hydroxyl-covered (0001) face of alpha-Al2O3 bearing 15.3 bridged OH groups per square nanometre, Al atom (in C3H7AlO; bonded to O, and to 3 O of the surface) of the adsorbed product of the step O-H* + O-AlMe(OiPr)* → (O)2Al(OiPr)* + CH4 (earlier: AlMe2(OiPr) monomer binds at O-H and loses Me as CH4), surface concentration Γ = 0.73 nm⁻² by r2SCAN ΔSCF on r2SCAN+rVV10 geometries (remark: its lab check passed, but had no case like this; the product may have lower forms) → Al 2p3/2 BE shift from the substrate signal 0.13 eV, initial-state contribution to the Al 2p3/2 core-level shift relative to the substrate peak -0.29 eV, core-hole screening contribution to the Al 2p3/2 BE shift relative to the substrate signal 0.42 eV
bare NiAl(110), surface Al atom (bonded to 6 Ni and 4 Al, and to C of the adsorbate; level with the adsorbate-free surface's top heavy atom) beside reacted InMe3 (split into C2H6In (on Al and Ni) and CH3 (on Al and Ni)), coverage 1.08 per nm² by r2SCAN ΔSCF on r2SCAN+rVV10 geometries (remark: its lab check passed, but had no case like this; other products may be lower) → Al 2p3/2 BE shift from the substrate signal 0.25 eV, initial-state contribution to the Al 2p3/2 core-level shift relative to the substrate peak 0.32 eV, core-hole screening contribution to the Al 2p3/2 BE shift relative to the substrate signal -0.07 eV
AlN(10-10), with one NH2 on each top Al and one H on each top N, Al atom (in C4H10AlO; bonded to O and C, and to 2 N of the surface) of the adsorbed product of the step N-H* + AlMe2(OiPr) → N-AlMe(OiPr)* + CH4, coverage 1.08 per nm² by PBEsol ΔSCF on r2SCAN+rVV10 geometries (remark: not checked against measurements; the product may have lower forms) → EB(Al 2p3/2) − EB(Al 2p3/2 of gaseous AlMe2(OiPr), site bonded to O and 2 C) -1.99 eV
clean (110) surface of RuAl, surface Al atom (bonded to 6 Ru and 2 Al, and to F of the adsorbate; 0.2 Å above the adsorbate-free surface's top heavy atom; one of 2 alike) beside intact adsorbed TiF4, surface concentration Γ = 1.00 nm⁻² by r2SCAN ΔSCF on r2SCAN+rVV10 geometries (remark: its lab check passed, but had no case like this) → Al 2p3/2 BE shift from the substrate signal 0.74 eV, initial-state contribution to the Al 2p3/2 core-level shift relative to the substrate peak 0.77 eV, core-hole screening contribution to the Al 2p3/2 BE shift relative to the substrate signal -0.03 eV